compound & space group & case & functional & result & expt. \\
\hline
La3CuAl3Si2 & P31m & neutral native copper interstitial, supercell size: 27 atoms & DFT-HSE06 & electronic density of states near the Fermi level (within about 0.4 eV) 0.303 states/eV per atom & - \\
Au5Al (10-10) & P-62m & 8.6-Å-thick slab & MACE-MPA-0 (machine-learned potential) & surface energy 0.76 J/m^2 & - \\
Zr6CuAs2 (10-10) & P-62m & 6.4-Å-thick slab & DFT-r2SCAN & electronic density of states near the Fermi level (within about 0.2 eV) 1.385 states/eV per atom & - \\
chalcopyrite CdGeAs2 & - & - & DFT-r2SCAN & theoretical density 5.493 g/cm^3; average nearest-neighbour interatomic distance 2.498 angstrom; lattice constant a 5.985 angstrom; c-axis length 11.31 angstrom; avg. distance from As to its 4 NNs 2.548 angstrom & density 5.6 g/cm³ (chalcopyrite, pycnometric), a = 5.94 Å (chalcopyrite) \\